DFT results

tetragonal MoMn₂Ni₉ (P4/mmm, #123) by DFT-r2SCAN -> mean Bader charge (Mo) 0.77 e, mean Bader charge (Mn) 0.69 e, mean Bader charge (Ni) -0.24 e
Rb3LiTc2O8 (P-3m1) by DFT-r2SCAN -> calculated band gap 0.31 eV
RbIO2Cl2 (Cmcm) by DFT-HSE06 -> calculated band gap 4.51 eV
TiCoIrSn (F-43m) by DFT-r2SCAN -> gap slope with pressure 2.5 meV/GPa, calculated gap slope with log volume -0.48 eV, calculated least direct gap slope with log volume -0.25 eV, log moment slope with log volume 0.15, hydrostatic bulk modulus 196 GPa
Ti2FePtSb2 (I-42d) by r2SCAN shifted to the HSE06 gap -> refractive index at 589 nm (across c) 6.25, refractive index at 589 nm (along c) 5.87
triclinic C₁₆H₁₃BrN₂O₂ (P-1, #2) by r2SCAN+rVV10 -> electrons per atom (filled shells, N 2p) 3.4, band centre from the valence band top (filled shells, N 2p) -4.37 eV, electrons per atom (filled shells, Br 4p) 5.0, band centre from the valence band top (filled shells, Br 4p) -1.82 eV
tetragonal MnGe₄Se₅ (I4, #79) by DFT-r2SCAN -> distance to the next valence band of its spin 0.10 eV
orthorhombic Cu₄GaSn (Cmcm, #63) by DFT-r2SCAN -> absorption of a small sphere in water (400 to 700 nm) 16 μm²/μm³, absorption of a small sphere in water (700 to 1350 nm) 2.5 μm²/μm³
Fe2WGa (Fm-3m) by DFT-r2SCAN -> absorption of a small sphere in water (400 to 700 nm) 9.4 μm²/μm³, absorption of a small sphere in water (700 to 1350 nm) 4.2 μm²/μm³
Th2OsInPb (P21/m) by DFT-r2SCAN -> electrons per atom (filled shells, Pb 6p) 2.5, band centre from the Fermi level (filled shells, Pb 6p) -2.24 eV
Sc2ZrO (Cmmm) by DFT-r2SCAN -> unscreened plasma energy of free electrons 2.51 eV, least unscreened plasma energy over polarisations 1.66 eV, lowest plasmon 14.09 eV, plasmonic quality −ε1/ε2 at 633 nm 0.04, sunlight absorbed by an opaque piece 45 %, daylight through a 10 nm film 30 %
tetragonal ScHfFeRu (P4mm, #99) by DFT-r2SCAN -> quadrupole coupling size (Ru) 21.3 MHz, highest NQR line (Ru) 6.39 MHz
trigonal KLaHgBr₆ (P-31c, #163) by r2SCAN+rVV10 -> mean Bader charge (K) 0.86 e, mean Bader charge (La) 2.03 e, mean Bader charge (Hg) 0.80 e, mean Bader charge (Br) -0.61 e
Y3Ga3Si2 (Cmcm) by DFT-r2SCAN -> states at the Fermi level per eV per atom of its element (Y 4d) 0.72, states at the Fermi level per eV per atom of its element (Ga 4s) 0.026, states at the Fermi level per eV per atom of its element (Ga 4p) 0.27, states at the Fermi level per eV per atom of its element (Si 3p) 0.14
orthorhombic La₂CuAu₃ (Pmm2, #25) by DFT-r2SCAN -> field gradient Vzz (Cu) 7.32 ×10²¹ V/m², field gradient's asymmetry (Cu) 0.07, quadrupole coupling size (Cu) 38.9 MHz, highest NQR line (Cu) 19.5 MHz
monoclinic Cu₈Zn₂Al (C2/m, #12) by DFT-r2SCAN -> formation energy -0.12 eV/atom